Within PBEsol+SOC, PuNiC2(010) surface (space group Amm2, #38) (t_film = 4.5 Å) is found to have a computed E_gap of 0.00 eV.
In2SbSe(110) surface (space group P4/mmm, #123) (t_film = 8.9 Å) was studied in DFT (PBEsol), where its computed E_gap equals 0.00 eV.
Sr3RhC3P2N (space group Pm, #6) was studied in r2SCAN+rVV10, where its computed E_gap equals 0.27 eV.
Ti4Co(100) surface (space group I4/m, #87) (t_film = 14.0 Å) was studied in hybrid DFT (HSE06), where its computed E_gap equals 0.00 eV.